{"formula": "SiO2(101) (α-cristobalite) with a trimethylsilyl (TMS) coverage of 2.4 nm⁻², bound through O, and an OH coverage of 2.4 nm⁻²", "case": "etch step (*O)Si(CH3)3 + HF(g) + HF(g) → *OH + HF(g) + SiF(CH3)3(g) (HF breaking the last Si-O back bond, with a second HF as the proton's relay), cell area 1.63 nm²", "xc": "r2SCAN+rVV10", "remark": "not checked against measurements", "co-adsorption energy of both molecules before reaction (negative if bound) [eV]": -1.39, "reaction energy (from the separated reactants to the separated products) [eV]": -0.43, "reaction energy (from the separated reactants to the adsorbed products, before desorption) [eV]": -1.29, "desorption energy of both gaseous products [eV]": 0.86}